We ran harmonic transition-state theory on r2SCAN+rVV10//rev-vdW-DF2 on the reaction AlH(dmap)* → AlH* + dmap* on Al/Cu-terminated η2-CuAl(001) (axes b < c < a) (dmap: 1-dimethylamino-2-propoxide) (remark: the same calculation in rev-vdW-DF2 missed its lab check on barriers) and found that its base-10 logarithm of the forward reaction rate constant in s⁻¹ at 200 °C is -2.7, its base-10 logarithm of the forward reaction rate constant in s⁻¹ at 300 °C is 0.1, its base-10 logarithm of the forward reaction rate constant in s⁻¹ at 400 °C is 2.0 and its common logarithm of the rate constant of the back reaction in s⁻¹ per site, at 300 °C and unit coverages is 5.2. When the reaction Ir(cod)* + O* → Ir(cyclo[CH2CH2CHCHCH2CHCHCH])* + OH* on Ir(100) (cod: 1,5-cyclooctadiene) is calculated with harmonic transition-state theory on r2SCAN+rVV10//rev-vdW-DF2 (remark: the same calculation in rev-vdW-DF2 missed its lab check on barriers), the lg(kf/s⁻¹) at 200 °C, site-normalised, unit coverages is 2.7, the lg(kf/s⁻¹) at 300 °C, site-normalised, unit coverages is 4.5, the lg(kf/s⁻¹) at 400 °C, site-normalised, unit coverages is 5.8 and the common logarithm of the rate constant of the back reaction in s⁻¹ per site, at 300 °C and unit coverages is 2.8. When (CH₃)₃CNH₂* → CH₃C(CH₃)CH₃* + NH₂* on Hf/N-terminated HfN(100) is calculated with harmonic transition-state theory on RPBE//rev-vdW-DF2, the base-10 logarithm of the forward reaction rate constant in s⁻¹ at 200 °C is 0.9, the base-10 logarithm of the forward reaction rate constant in s⁻¹ at 300 °C is 3.1, the base-10 logarithm of the forward reaction rate constant in s⁻¹ at 400 °C is 4.7, the common logarithm of the rate constant of the back reaction in s⁻¹ per site, at 300 °C and unit coverages is -3.9 and the log10 γ at 300 °C, γ = reaction probability per gas-surface collision is -11.9. When AlF₃(a) → AlF₂(a) + F(a) on the Pt(111) facet is calculated with harmonic transition-state theory on RPBE//rev-vdW-DF2, the base-10 logarithm of the forward reaction rate constant in s⁻¹ at 200 °C is 0.1, the base-10 logarithm of the forward reaction rate constant in s⁻¹ at 300 °C is 2.3, the base-10 logarithm of the forward reaction rate constant in s⁻¹ at 400 °C is 3.9, the common logarithm of the rate constant of the back reaction in s⁻¹ per site, at 300 °C and unit coverages is 11.6 and the log10 γ at 300 °C, γ = reaction probability per gas-surface collision is -10.9. When the elementary step RhO(chd)(ads) → Rh(chd)(ads) + O(ads) on Rh(211) (chd: 1,3-cyclohexadiene) is calculated with harmonic transition-state theory on r2SCAN+rVV10//rev-vdW-DF2 (remark: the same calculation in rev-vdW-DF2 missed its lab check on barriers; an adsorbate's ring lies on the surface, and has nearly left its metal; the slab's lower magnetic state isn't used), the base-10 logarithm of the forward reaction rate constant in s⁻¹ at 200 °C is 11.5, the base-10 logarithm of the forward reaction rate constant in s⁻¹ at 300 °C is 11.7 and the base-10 logarithm of the forward reaction rate constant in s⁻¹ at 400 °C is 11.9. We ran harmonic transition-state theory on r2SCAN+rVV10//rev-vdW-DF2 on the formation of CH₂OH* and H* from CH₃OH* on the Ru(0001) slab with Cp preadsorbed at a surface density of 1.9 nm⁻² (1.59 nm² cell) (remark: the same calculation in rev-vdW-DF2 missed its lab check on clean surfaces' barriers) and found that its base-10 logarithm of the forward reaction rate constant in s⁻¹ at 200 °C is 6.1, its base-10 logarithm of the forward reaction rate constant in s⁻¹ at 300 °C is 7.2, its base-10 logarithm of the forward reaction rate constant in s⁻¹ at 400 °C is 7.9 and its common logarithm of the rate constant of the back reaction in s⁻¹ per site, at 300 °C and unit coverages is 4.5. When CH₃N* → CH₂N* + H* on Al/Ru-terminated RuAl(110) is calculated with harmonic transition-state theory on rev-vdW-DF2 (remark: this method missed its lab check on barriers), the base-10 logarithm of the forward reaction rate constant in s⁻¹ at 200 °C is 10.2, the base-10 logarithm of the forward reaction rate constant in s⁻¹ at 300 °C is 10.6, the base-10 logarithm of the forward reaction rate constant in s⁻¹ at 400 °C is 10.9 and the common logarithm of the rate constant of the back reaction in s⁻¹ per site, at 300 °C and unit coverages is 8.0. We ran harmonic transition-state theory on RPBE//rev-vdW-DF2 on the reaction HI* → H* + I* on Al-terminated Ni2Al3(10-11) (remark: the saddle is mainly another motion than the bond's breaking) and found that its base-10 logarithm of the forward reaction rate constant in s⁻¹ at 200 °C is 12.0, its base-10 logarithm of the forward reaction rate constant in s⁻¹ at 300 °C is 12.1, its base-10 logarithm of the forward reaction rate constant in s⁻¹ at 400 °C is 12.2, its common logarithm of the rate constant of the back reaction in s⁻¹ per site, at 300 °C and unit coverages is -6.6 and its log10 γ at 300 °C, γ = reaction probability per gas-surface collision is -2.2.